Computed values

## Ga3Al2As3Sb2(010) slab in Cm, monoclinic, 6.2 Å film
hybrid DFT (HSE06) results
theoretical electronic band gap: 0.68 eV

## Hf3TaSiC in Aem2, orthorhombic
PET-MAD-S 1.6 (machine-learned potential) results
polycrystalline shear modulus in the Voigt-Reuss-Hill approximation: 104.4 GPa
VRH-averaged elastic modulus E: 257.3 GPa
maximum zone-centre vibrational frequency of the computational cell: 448.9 cm-1
Voigt-Reuss-Hill Poisson ratio ν_VRH: 0.233
longitudinal wave speed cL in a polycrystal: 4.782 km/s
polycrystalline transverse sound velocity: 2.823 km/s

## CoNbGe2(100) slab in P4/nmm, tetragonal, 3.7 Å film
DFT (LDA) results
remark: doubtful: it includes the strain energy of another functional's geometry
surface formation energy: 1.87 J m⁻²

## Mn4Fe3CoAl4 in I4mm
MACE-MPA-0 (machine-learned potential) results
polycrystalline shear modulus in the Voigt-Reuss-Hill approximation: 89.73 GPa
VRH-averaged elastic modulus E: 219.5 GPa
maximum zone-centre vibrational frequency of the computational cell: 313.8 cm-1
enthalpy of mixing ΔH_mix from the P4/nmm end members MnFeAl and MnCoAl: -6.545 meV atom⁻¹
Voigt-Reuss-Hill Poisson ratio ν_VRH: 0.223
longitudinal wave speed cL in a polycrystal: 6.253 km/s

## Li17CoO18 in Cm, monoclinic, close pair
hybrid DFT (HSE06) results
shortest Co···Co pair distance d_min: 2.657 angstrom

## RaO(110) slab in Fm-3m, cubic, 10.0 Å film
SCAN+rVV10 results
electron affinity (EA): 1.29 eV

## Pd2Au4In3 in C2/c, (001) surface, 10.2 Å film
PET-OMat-S (machine-learned potential) results
surface formation energy: 0.69 J m⁻²

## Mg4PdAg2 in R-3m, rhombohedral
mBEEF results
D(E) averaged from about 0.4 eV below to about 0.4 eV above EF: 0.317 states/eV per atom

## TiAgAl2 in P4mm, (110) surface, 6.3 Å film
DFT (r2SCAN) results
mean nearest-neighbour distance: 2.707 angstrom
separation of the film's two opposite outermost atomic planes: 4.494 angstrom
minimum atomic pair distance r_min: 2.680 angstrom

## Mg2IrSi2(100) slab in P4/mbm, tetragonal, 15.5 Å film
WC results
remark: doubtful: it includes the strain energy of another functional's geometry
surface formation energy: 1.70 J m⁻²

## MgCu2SbS4 in I-42m, Li substituting for Cu, 1 in 8
DFT (r2SCAN) results
substitution energy: -1.79 eV

## CsAuSe3 in C2/c, monoclinic
HISS results
theoretical Eg^dir: 2.673 eV

## CrIr5, (10-10) film, about 12 Å thick ({11-20} on the underlying hexagonal axes), with Rh for the outermost Ir
DFT (r2SCAN) results
remark: doubtful: a missing or small moment may come from starting with too little spin, or none
D(E) averaged from about 0.2 eV below to about 0.2 eV above EF: 1.086 states/eV per atom

## LaAuO3 in P21/m, monoclinic, neutral O vacancy (4-fold site), 30-atom cell
HSE12 results
theoretical widest band gap in the vicinity of the Fermi level: 3.569 eV
theoretical E_gap (HOMO-LUMO): 3.569 eV

## LaY5Ni4Au4 in P1, triclinic
hybrid DFT (HSE06) results
theoretical electronic band gap: 0.00 eV

## Ni4Cu5 in I4/mmm, tetragonal
hybrid DFT (HSE06) results
remark: doubtful: it includes the strain energy of another functional's geometry
ΔEf: 0.06 eV atom⁻¹

## In7GaTe4Se4 in Pm
r2SCAN+D3(BJ) results
theoretical widest band gap in the vicinity of the Fermi level: 0.507 eV
theoretical E_gap (HOMO-LUMO): 0.507 eV

## ZrTiCSe in P63mc, neutral Ti-on-Zr antisite, 32-atom cell
DFT (r2SCAN) results
D(E) averaged from about 0.4 eV below to about 0.4 eV above EF: 0.296 states/eV per atom

## NiAl3 in Pnma, orthorhombic, Hg replacing Al (3-fold site), 1 in 24
DFT-PBEsol results
D(E) averaged from about 0.4 eV below to about 0.4 eV above EF: 0.307 states/eV per atom

## BaCu2GeS3Se in P1, triclinic, neutral Se vacancy, 32-atom cell, from the pure elements
hybrid DFT (HSE06) results
remark: doubtful: it includes the strain energy of another functional's geometry
formation energy: 1.61 eV

## Hf5TiN6 in P-6m2, hexagonal, vanadium replacing Ti, 1 in 4
hybrid DFT (HSE06) results
substitution energy: 1.82 eV

## SrPd2Ga(10-10) slab in P63/mmc, hexagonal, 7.5 Å film
hybrid DFT (HSE06) results
theoretical electronic band gap: 0.00 eV

## HfZrCSb in P63mc, hexagonal, neutral Sb vacancy, 32-atom cell, from the pure elements
DFT-PBEsol results
formation energy: 2.33 eV

## pyrite-type SnN2(001) slab, 10.2 Å film
HSE12s results
ionization potential (IP): 4.53 eV

## Ti6Bi2N(0001) slab in P-3m1, trigonal, 19.2 Å film
vdW-DF2 results
theoretical electronic band gap: 0.00 eV

## YNi4Sn6(001) slab in I-42m, tetragonal, 9.3 Å film
HSE12s results
work function Φ: 4.68 eV

## Zr2Pd3Te10 in P-1, triclinic, neutral Te vacancy (site 3 of 5), 30-atom cell
r2SCAN+D3(BJ) results
D(E) averaged from about 0.4 eV below to about 0.4 eV above EF: 0.390 states/eV per atom

## AuZn5 in P-62m, hexagonal
PET-OMat-S (machine-learned potential) results
ΔEf: -0.11 eV atom⁻¹

## MoCrAs4 in Cm, monoclinic
HSEsol results
volume per atom: 15.3 Å³ per atom

## Ag4SiSe4 in Cm, (010) surface, 13.2 Å film
DFT-PBEsol results
surface formation energy: 0.27 J m⁻²

## RbScHgBr6 in P312, trigonal
HSEsol results
effective mass of electrons: 0.68 mₑ

## Cu3PS4 in P-43m, neutral P-on-Cu antisite, 32-atom cell, from the pure elements
PET-OMat-S (machine-learned potential) results
formation energy: 1.77 eV